Computed values

orthorhombic Tl4RhRu3O14 (space group Pmna, orthorhombic) | r2SCAN | shear modulus: 81 GPa | elastic modulus: 210 GPa
tetragonal BaSc6Ir6Al2Sb2 (space group P-4m2, tetragonal) | r2SCAN | shear modulus: 54 GPa | elastic modulus: 134 GPa
Bi3GaMo2O12 (space group P-4) | r2SCAN | shear modulus: 33 GPa | elastic modulus: 84 GPa
monoclinic LuTi4C2O4 (space group P2/m, monoclinic) | r2SCAN | shear modulus: 128 GPa | elastic modulus: 312 GPa
V4Mn2CoSi (space group R-3m) | r2SCAN | shear modulus: 91 GPa | elastic modulus: 217 GPa
orthorhombic Fr2SrF4 (space group Pbam, orthorhombic) | r2SCAN+rVV10 | shear modulus: 11 GPa | elastic modulus: 30 GPa
Pt5Al6O12 (space group P-62m) | r2SCAN | shear modulus: 99 GPa | elastic modulus: 254 GPa
monoclinic Ni3InSnS2 (space group C2/m, monoclinic) | r2SCAN | shear modulus: 17 GPa | elastic modulus: 46 GPa